Calculated properties

| crystal | case | method | remark | result |
|---|---|---|---|---|
| aqueous germanium–germanium bond oxidation in the GeH<sub>2</sub>(GeH<sub>3</sub>)–GeH<sub>3</sub> cluster model of Ge with HO<sub>2</sub>⁻ as the oxidant | 3 additional explicit water molecules, 1 M etchant, single-step oxidation | ωB97M-V/SMD//B3LYP-D4 | this method missed its lab check | ΔG(separated reactants → reactant complex) at 25 °C 17.2 kJ/mol; Gibbs energy ΔG of the post-reactive complex relative to the reactants at infinite separation (25 °C) -317.8 kJ/mol |
| HCOOH adsorbed on bare Co(0001) | coverage 1.19 per nm², intact | r2SCAN+rVV10 | - | distortion energy of the surface on adsorption 0.12 eV; adsorbate contribution to the deformation energy 0.09 eV; ΔE<sub>int</sub> of the deformed adsorbate and slab -1.00 eV; nonlocal dispersion component of E<sub>ads</sub> -0.23 eV; ΔE<sub>ZPE</sub> on adsorption 0.01 eV; highest adsorbate harmonic frequency 3086 cm-1 |